HSE06+D3(BJ) run on HfZrSeTe₃ (space group Cm) finished: electronic density of states near the Fermi level (within about 0.4 eV) = 0.143 states/eV per atom